TASK gives interstitial N near the interface of SiO2 on Si3N4 (1.2 Å into the amorphous SiO2 from interface 1, bonded to 1 N at charge +3, bonded to 3 Si at charge -3) (remark: one site in one model; shallow levels aren't counted; includes a wider rearrangement of the stack; the defect moves or rebonds away from this site; its depth differs with its charge) a preferred charge state for a Fermi level at the valence band top of amorphous Si3N4 of 1 e and a defect charge state with the Fermi level at the conduction band edge of amorphous Si3N4 of -3 e.